Computed values

* ZnCu<sub>7</sub> (P2/m), -3% uniaxial strain along [100]: MACE-MPA-0 (machine-learned potential) average volume per atom 12 Å^3/atom